r²SCAN run on ZrTiAg (space group P4/nmm) finished: B0 = 111 GPa
r²SCAN run on Ca3Au2Bi2 (space group Cmmm) finished: B0 = 49 GPa